| compound | symmetry | case | functional | remark | result |
|---|---|---|---|---|---|
| CuPbAsO4 | P-1 | - | DD-RSH-CAM | - | computed lowest direct bandgap 4.680 eV |
| InBr2I | P63/mmc | - | PBEsol | - | electron effective mass 0.58 mₑ |
| Ta2Mn3Si | R-3m | - | LDA | - | computed E_gap 0.00 eV |
| ScKTe2 | P-3m1 | - | GW (G0W0@r²SCAN) | - | computed E_gap 2.22 eV |
| CsHS | P21/m | +1% equibiaxial strain in (010), other strain components zero | PBEsol | - | computed E_gap 3.07 eV |
| Sc2ZrTiCu8 | I4/mmm | - | HSEsol | - | DOS near E_F (about ±0.4 eV) 0.249 states/eV per atom; DOS spin polarization near E_F -4.48 %; maximum site-projected spin moment 0.797 μ_B |
| Ga7AlSe8 | P3m1 | - | rVV10 | - | m_h* (harmonic average over directions) 0.147 mₑ |
| Ga4Al3P3Sb4 | R3m | - | HSE06 | - | V/N 25.2 Å3/atom |
| Cu2ZnHfS2Te2 | Fmm2 | 4 GPa | HSE06 | - | computed lowest direct bandgap 1.456 eV |
| TiPt2S2Se4 | C2/m | - | rVV10 | - | V/N 21.7 Å3/atom |
| Na3MnH6 | R-3 | -2.4% biaxial strain in the (11-20) plane | HSEsol | - | maximum site-projected spin moment 1.712 μ_B; strain-induced change in total energy 2.921 meV/atom; direction-averaged in-plane stress σ_ip (positive for tension) -1.765 GPa |
| ZrTaMo2 | Fm-3m | - | PBEsol | - | C44 33.75 GPa; polarization-averaged intraband plasma energy 8.195 eV; ⟨ρλ⟩ (orientational average) 5.088 10⁻¹⁶ Ω m²; VRH Poisson's ratio 0.391; longitudinal sound speed in the polycrystalline material 4.832 km s⁻¹; shear sound speed (polycrystalline) 2.045 km s⁻¹ |
| KRbLaYTe3S | Pm | - | r²SCAN | - | direction-averaged optical dielectric constant 5.332; directionally averaged long-wavelength refractive index 2.309 |
| Be | P63/mmc | shear strain of +3.6% between the [0001] and [11-20] directions | PBEsol+D3(BJ) | - | DOS near E_F (about ±0.2 eV) 0.068 states/eV per atom; polarization-averaged intraband plasma energy 5.812 eV; ⟨ρλ⟩ (orientational average) 18.58 10⁻¹⁶ Ω m²; strain-induced change in total energy 5.704 meV/atom; stress in shear 6.697 GPa |
| Al5P2AsSb2 | I-4m2 | - | PBEsol | doubtful | m_h* (harmonic average over directions) 0.265 mₑ |
| NaIrTe2 | P63/mmc | - | HSE06 | doubtful | m_h* (harmonic average over directions) 0.511 mₑ |
| WAs | P4/nmm | - | PBEsol | - | lowest optical phonon frequency at Γ (imaginary shown as negative) 104.3 cm-1 |
| Ir2PdSi2 | P4/mbm | - | r²SCAN | - | V/N 13.7 Å3/atom |
| Sr4ZnCdAs4 | Cm | - | PET-OMat-S (machine-learned potential) | without LO-TO splitting | highest Γ-point phonon frequency 178 cm-1 |
| TaTiSi4 | C2/m | - | PBEsol | - | E_form -0.49 eV atom⁻¹ |
| ScZr2Mg | I-4m2 | - | PBEsol | - | computed E_gap 0.00 eV |
| MgGa2Se2STe | P1 | - | r²SCAN+D3(BJ)-ATM | - | computed E_gap 2.33 eV |
| Cd2Zn5S4Se3 | R3m | - | PBEsol | - | E_form -0.68 eV atom⁻¹ |
| LiNa3I4 | I-42m | - | r²SCAN | - | electron effective mass 0.36 mₑ |
| SrAl2C2 | P-3m1 | - | PET-OMat-S (machine-learned potential) | - | modulus of rigidity (Hill average) 94.40 GPa; aggregate Young's modulus Y (VRH) 218.5 GPa; C11 246.8 GPa; C12 51.00 GPa; C13 37.79 GPa; C33 214.2 GPa |
| TaZrMn4 | F-43m | - | HSE06 | - | DOS near E_F (about ±0.2 eV) 0.274 states/eV per atom; DOS spin polarization near E_F 62.04 %; maximum site-projected spin moment 3.780 μ_B |
| Li4Ge4AsP3 | R3m | - | PBEsol | doubtful: the cell and its end members may not have kept one structure | ΔE_mix vs. R3m LiGeP and R3m LiGeAs 0.728 meV/atom |
| Na2Be2PAs | P-6m2 | - | N12 | - | E_form -0.29 eV atom⁻¹ |
| FrCs3Br4 | Cmmm | - | PBEsol | - | lowest optical phonon frequency at Γ (imaginary shown as negative) 22.67 cm-1; direction-averaged optical dielectric constant 2.681; directionally averaged long-wavelength refractive index 1.637 |
| TiVInC | P-3m1 | - | PET-OMAD-S (machine-learned potential) | - | V/N 13.8 Å3/atom |
| Ti2Hf3WC3 | P3m1 | - | PBEsol | - | K_0 161 GPa |
| KSrI3 | Cmcm | 2 GPa | r²SCAN | - | distance from strontium to the furthest atom in its first coordination sphere 3.232 Å; volume strain ε_V -9.811 % |